Computed values

| compound | space group | system | method | result |
|---|---|---|---|---|
| Sr-Pt-Ga compound SrPtGa3 | I4mm, No. 107 | Zn substitutional on Pt, 1 out of 5 | rev-vdW-DF2 | density of states within about 0.4 eV of the Fermi energy 0.412 states/eV per atom |
| Ti-Zn-In compound Ti9ZnIn2 | P4/mmm, No. 123 | neutral Ti vacancy (site 3 of 4), periodic cell with 24 atoms | r2SCAN | density of states within about 0.4 eV of the Fermi energy 1.181 states/eV per atom |
| TaWV2S8 (tantalum tungsten vanadium sulfide) | Pmm2, No. 25 | - | r²SCAN+rVV10 | density of states within about 0.4 eV of the Fermi energy 0.271 states/eV per atom; spin polarisation of the electronic states near the Fermi level -27.10 %; maximum local spin moment 1.360 μB |
| hexagonal NbB2 | - | - | HSE06 | density of states within about 0.4 eV of the Fermi energy 0.286 states/eV per atom |